DFT results

| compound | space group | system | method | result | measured |
|---|---|---|---|---|---|
| monoclinic InSe | - | - | rev-vdW-DF2 | wavenumber of the lowest-lying optical phonon at the Brillouin zone centre (negative if imaginary) 51.62 cm^-1 | - |
| BaCaMg2O4 | P4/mmm | keeping the BaCaCd2O4 lattice | DFT (PBE) | mean nearest-neighbour distance 2.347 Å; average nearest-neighbor distance at the 4-coordinate Mg site 2.196 Å | - |
| Ni3Cu | I4/mmm | uniaxial strain ∥ [110]: +3% | SevenNet-l3i5 (machine-learned potential) | V/N 11 Å3/atom | - |
| K2LiBiCl6 | P4/mmm | - | PBEsol+D3(BJ) | CBM effective mass 0.20 m₀ | - |
| Ba2Ni5Ge4 | C2/m | +0.8% biaxial strain in the (010) plane | rev-vdW-DF2 | electronic density of states near the Fermi level (within about 0.4 eV) 0.598 states/eV per atom | - |
| RuCuAg | I4mm | - | DFT (PBEsol) | ΔEf 0.4 eV atom⁻¹ | - |
| ZrW3Si2Ge2 | Pmm2 | - | DFT (r2SCAN) | electronic density of states near the Fermi level (within about 0.2 eV) 0.409 states/eV per atom | - |
| SnSSe | - | free-standing 2D crystal | HSE06@PBE | calculated smallest valence-to-conduction band gap at the same k-point 1.593 eV | - |
| PdPtNi2 | R-3m | - | PET-OMat-S (machine-learned potential) | V/N 13 Å3/atom | - |
| TaAl | P4/mmm | - | WC | calculated bandgap 0.0 eV | TaAl (phase not stated): band gap 0 eV (metallic, no gap) |
| CoPd3Si8 | Pmmm | - | DFT (PBEsol) | theoretical density 5.615 g cm⁻³; mean nearest-neighbour distance 2.377 Å; unit-cell edge length a 3.902 Å; cell parameter along the b axis 5.770 Å; cell length c 7.919 Å; average nearest-neighbor distance at the 8-coordinate Pd site 2.479 Å | - |
| LiGaS2 | R3m | - | DFT (PBE) | calculated smallest valence-to-conduction band gap at the same k-point 0.703 eV | LiGaS2 (Pna21): band gap 4.15 eV |